Simulation summary

BiAlCr2 [No. 4], (001) plane strained biaxially by +2% by DFT (LDA) → magnetization M 0.5 μB/atom